Computed values

[DFT (r2SCAN)] ZnO (P63mc), Cd on Zn's site at the threading edge (a-type) dislocation, Burgers vector 1/3⟨11-20⟩, line along [0001], glide plane (1-100), core structure: 8 ring, one defect per 10.4 Å of line: shortest interatomic distance to Cd at the core in charge state 0 = 2.27 Å, Loewdin partial charge of the cadmium atom at the dislocation core, for overall defect charge 0 = 1.43 e, distance from the dislocation core center to the most stable site, q = 0 = 2.1 Å, ΔV/V (Voronoi) of its most favorable site in the clean core (q = 0) = 3.1 %